Computed values

We ran GGA-PBEsol on In3BN4 in P-43m and found that its wavenumber of the lowest-lying optical phonon at the Brillouin zone centre (negative if imaginary) is 121.2 cm-1.

When KNi2Se2 in I4/mmm (at 8 GPa) is calculated with PBEsol+DMFT, the maximum long-time d-shell magnetic moment in the paramagnetic phase is 0.185 μB, the largest instantaneous d-shell magnetic moment is 1.034 μB and the m*/m_band is 1.582.

When BaNa2Y in P4/mmm is calculated with HSE03 (remark: doubtful: it relaxed to a cell whose proportions differ from the given one's by over 8%; without LO-TO splitting), the highest Γ-point phonon frequency is 150 cm-1.

We ran r2SCAN+D3(BJ) on Pd3TeS3Se2 in Cm and found that its cell volume per atom is 19.0 Å³/atom.